DFT results

Task: estimate the DD-PBE0 result for interstitial O in amorphous In-Ga-Zn oxide (In:Ga:Zn = 10:1:1) (mean over sites) (remark: a learned potential made the glass; not checked against measurements; it may sooner change its charge at most sites; a lower hop is often missed).
Answer: lowest single-hop barrier (charge -2, the spare oxide ion moves on) 0.92 eV and lowest single-hop barrier (charge 0, the O-O bond passes to another pair of O) 1.49 eV

Task: estimate the DD-PBE0 result for F interstitial defect in amorphous Ga$_2$O$_3$ (averaged over sites) (remark: a learned potential made the glass; not checked against measurements; a lower hop is often missed; one hop doesn't show how mobile it is).
Answer: lowest energy barrier for one F jump between sites at charge state -1 0.98 eV